DFT results

Task: estimate the transition-state theory with Eckart tunneling on r²SCAN-D4//ωB97X-D3(BJ) result for the gas-phase ligand exchange MoF6 + SiCl4 → MoClF5 + SiCl3F (remark: not checked against measurements).
Answer: log10 k_HPL at 100 °C (k in cm³/molecule/s) -31.0, log10 k_HPL at 200 °C (k in cm³/molecule/s) -27.6, log10 k_HPL at 300 °C (k in cm³/molecule/s) -25.3 and log10 k_HPL at 400 °C (k in cm³/molecule/s) -23.7

Q: What does transition-state theory with Eckart tunneling on PW6B95-D3(BJ)//ωB97X-D3(BJ) give for the gas-phase abstraction Ru(PhEt)(chd) + CH3 → Ru(cyclo[C(CH2CH2)CHCHCHCHCH])(chd) + CH4 (PhEt: ethylbenzene, chd: 1,3-cyclohexadiene) (remark: not checked against measurements)?
A: The log10 k_HPL at 100 °C (k in cm³/molecule/s) is -18.7, the log10 k_HPL at 200 °C (k in cm³/molecule/s) is -17.8, the log10 k_HPL at 300 °C (k in cm³/molecule/s) is -17.0 and the log10 k_HPL at 400 °C (k in cm³/molecule/s) is -16.5.